Simulation summary

1. Y3Sc2Rh3 (space group Cmcm): DFT (r2SCAN) formation enthalpy -0.77 eV/atom
2. Gd2P3N7 (space group P-421m, No. 113): DFT (r2SCAN) formation enthalpy -1.27 eV/atom
3. Ca5N2Se2 (space group C2/m, No. 12): DFT (r2SCAN) formation enthalpy -1.49 eV/atom
4. Ba2Zn6Sn3 (space group P-62m, No. 189): DFT (r2SCAN) formation enthalpy -0.34 eV/atom